Calculated properties

* Sc4N2O3 [C2/m]: DFT (r2SCAN) average distance d_avg from Sc to the 3 nearest atoms 2.086 Å